Calculated properties

LAK on r²SCAN geometries predicts that a Ga atom (bonded to 4 O; 3.94 Å from the defect) at an O vacancy (charge 0; the missing O was bonded to 1 Ga and 3 Zn; nearest metals Zn at 1.4 Å, Zn at 1.8 Å, Zn at 2.1 Å, Ga at 2.2 Å and Ga at 3.5 Å) in gallium zinc oxide (amorphous, 1 Ga per 1 Zn) (remark: such values missed their lab check; a learned potential made the glass) has a ⁷¹Ga quadrupolar coupling constant C_Q of -14.5 MHz.
LAK on r²SCAN geometries gives a Ga atom (bonded to 6 O; to 4 O without the defect; 3.82 Å from the defect) at an O vacancy (charge 0; the missing O was bonded to 1 In and 2 Ga; nearest metals In at 1.3 Å, Ga at 1.6 Å, In at 3.5 Å, Ga at 3.5 Å and Ga at 3.5 Å) in indium gallium oxide (amorphous, 1 In per 1 Ga) (remark: such values missed their lab check; a learned potential made the glass; includes a lasting rearrangement of the glass) a ⁷¹Ga quadrupolar coupling constant C_Q of 8.9 MHz.
LAK on r²SCAN geometries predicts that a Ga atom (bonded to 4 O; 3.67 Å from the defect) at an O vacancy (charge 0; the missing O was bonded to 3 Ga; nearest metals Ga at 1.6 Å, Ga at 1.7 Å, Ga at 2.3 Å, Ga at 3.2 Å and Ga at 3.3 Å) in gallium zinc oxide (amorphous, 5 Ga per 1 Zn) (remark: such values missed their lab check; a learned potential made the glass; includes a lasting rearrangement of the glass) has a ⁷¹Ga quadrupolar coupling constant C_Q of -26.8 MHz.
r²SCAN predicts that a Ga atom (bonded to 4 O; to 5 O without the defect; 2.14 Å from the defect) at an O vacancy (charge 0; the missing O was bonded to 2 In and 1 Ga; nearest metals In at 1.5 Å, In at 2.0 Å, Ga at 2.1 Å, Ga at 3.2 Å and Zn at 3.4 Å) in a-InGaZnO (In:Ga:Zn = 2:1:2) (remark: such values missed their lab check; a learned potential made the glass) has a ⁷¹Ga quadrupolar coupling constant C_Q of 19.0 MHz and an asymmetry ηQ of the quadrupole coupling tensor of 0.55.
r²SCAN with semicore states gives a Ga atom (bonded to 4 O at 1.83 to 1.91 Å) (the higher in coupling of 2 such) in amorphous Ga₂O₃ (pristine, quenched model 6) (remark: such values missed their lab check; a learned potential made the glass) a ⁷¹Ga quadrupolar coupling constant C_Q of 29.2 MHz.
LAK on r²SCAN geometries predicts that a Ga atom (bonded to 5 O; 2.97 Å from the defect) at interstitial H (charge -1; as H on metal; nearest metals Ga at 1.7 Å, Zn at 1.8 Å, Ga at 2.8 Å, Ga at 3.0 Å and Ga at 3.1 Å) in a-InGaZnO (In:Ga:Zn = 1:4:1) (remark: such values missed their lab check; a learned potential made the glass; usually not the lowest form at this charge) has a ⁷¹Ga quadrupolar coupling constant C_Q of 15.2 MHz.
LAK on r²SCAN geometries gives a Ga atom (bonded to 4 O; 3.62 Å from the defect) at an O vacancy holding one H (charge -1; as H on metal; the missing O was bonded to 1 Ga and 3 Zn; nearest metals Ga at 1.7 Å, Zn at 1.9 Å, Zn at 2.1 Å, Zn at 2.3 Å and Ga at 3.5 Å) in amorphous Ga-Zn oxide (Ga:Zn = 1:2) (remark: such values missed their lab check; a learned potential made the glass; metals trap two of the electrons, and in HSE06 such forms are almost never as stable as charge +1) a ⁷¹Ga quadrupolar coupling constant C_Q of 14.0 MHz.
LAK on r²SCAN geometries gives a Ga atom (bonded to 4 O at 1.82 to 1.91 Å) in amorphous Ga-Zn oxide (Ga:Zn = 2:1) (defect-free, quenched sample 7) (remark: such values missed their lab check; a learned potential made the glass) a ⁷¹Ga quadrupolar coupling constant C_Q of 19.8 MHz.